1. gaseous GeMeBr3⁺, doublet, cation of: tribromo(methyl)germane: ωB97X-D3(BJ) lowest Hirshfeld spin population on one Br atom 0.00, highest Hirshfeld spin population on one Br atom 0.50
2. gaseous IrClBr2, name: dibromochloroiridium: ωB97X-D3(BJ) lowest Hirshfeld spin population on one Br atom 0.13, highest Hirshfeld spin population on one Br atom 0.27
3. gaseous RuOBr4⁺, doublet, rearranged, cation of: tetrabromooxoruthenium: ωB97X-D3(BJ) lowest Hirshfeld spin population on one Br atom 0.00, highest Hirshfeld spin population on one Br atom 0.18
4. gaseous IrClBr3, name: tribromochloroiridium: ωB97X-D3(BJ) (remark: a ground state's spin is unsure) lowest Hirshfeld spin population on one Br atom 0.05, highest Hirshfeld spin population on one Br atom 0.15
5. gaseous TiCpBr3⁻, doublet, anion of: tribromo(cyclopentadienyl)titanium: ωB97X-D3(BJ) lowest Hirshfeld spin population on one Br atom 0.02, highest Hirshfeld spin population on one Br atom 0.04
6. gaseous Nb(NtBu)Br3⁻, doublet, anion of: tribromo(tert-butylimido)niobium: ωB97X-D3(BJ) lowest Hirshfeld spin population on one Br atom 0.03, highest Hirshfeld spin population on one Br atom 0.08
7. gaseous MoOBr3, name: tribromooxomolybdenum: ωB97X-D3(BJ) lowest Hirshfeld spin population on one Br atom 0.07, highest Hirshfeld spin population on one Br atom 0.12
8. gaseous POBr3⁺, doublet, cation of: tribromooxophosphorus: ωB97X-D3(BJ) lowest Hirshfeld spin population on one Br atom 0.01, highest Hirshfeld spin population on one Br atom 0.29